Simulation summary

Compound  Symmetry  Case  Method  Remark  Electron effective mass [m_e]
PdP₂ (palladium diphosphide)  #15  -  PBEsol  doubtful: the gap is so narrow that the bands may be inverted  0.14
demicheleite-(Br) (BiSBr)  Pnma  +2% biaxial strain in the (010) plane  PBE+D3(BJ)  -  0.39
lithium lanthanum titanium oxide LiLaTi₂O₆  #121  at a pressure of 9 GPa  PBEsol  doubtful  0.74
ordered GaP₀.₅As₀.₅  #31  -  SCAN  -  0.17
ordered Ge₀.₁₂₅Si₀.₈₇₅  #38  biaxially strained by +1% in the (100) plane  rSCAN  -  0.32
ordered In₀.₃₇₅Al₀.₆₂₅N  #156  +1.5% [11̄00]/[0001] shear strain  PBEsol  -  0.19
ScInH₂F₂  #160  -  rev-vdW-DF2  -  0.32
SrPbHf2O6  P4/mmm  -  PBE  doubtful  0.82
Ga₂Al₂GeO₈  #12  under uniaxial strain of -2.4% in the [001] direction  PBE  -  0.32
AlB₃As₄  #187  -  r2SCAN+rVV10  -  0.31
ordered Ge₂.₅Si₀.₅N₄  #82  -  PBE  -  0.24
defect chalcopyrite zinc aluminum selenide  -  -  LDA  -  0.17